Simulation summary

At the DD-RSH-CAM level, a phosphorus dopant on an oxygen site in MgZnO2 (magnesium zinc oxide) (Pmc21) (chemically ordered alloy, host site 2a with 2 Mg/2 Zn coordination, d_avg = 1.98 Å) shows a r_min(P–O), charge state q = +1 of 1.77 Å, a P displacement from the ideal lattice site, charge state +1 of 0.54 Å, a r_min(P–Zn), charge state q = 0 of 2.27 Å, a P displacement from the ideal lattice site, charge state 0 of 0.09 Å, a r_min(P–Zn), charge state q = -1 of 2.23 Å and a P displacement from the ideal lattice site, charge state -1 of 0.02 Å. At the r2SCAN level, a phosphorus dopant on a magnesium site in magnesium aluminium oxide spinel shows a r_min(P–O), charge state q = -1 of 1.97 Å and a P displacement from the ideal lattice site, charge state -1 of 0.60 Å. At the HSE06 level, P on O's site in tetragonal PbTiO3 (P4mm) (on the 2c site with 2 Ti neighbours at a mean 1.97 Å) shows a r_min(P–O), charge state q = +7 of 1.62 Å, a P displacement from the ideal lattice site, charge state +7 of 1.98 Å, a r_min(P–O), charge state q = +5 of 1.70 Å, a P displacement from the ideal lattice site, charge state +5 of 1.97 Å, a r_min(P–Ti), charge state q = -1 of 2.29 Å and a P displacement from the ideal lattice site, charge state -1 of 0.25 Å. At the DD-RSH-CAM level, a phosphorus dopant on an oxygen site in rhombohedral yttrium oxide fluoride shows a r_min(P–O), charge state q = +7 of 1.51 Å, a P displacement from the ideal lattice site, charge state +7 of 2.45 Å and a P displacement from the ideal lattice site, charge state +5 of 2.38 Å.